Computed values

Within DFT-r2SCAN, Ag2GeS3 [Cc, no. 9] is found to have a static permittivity of 10.6.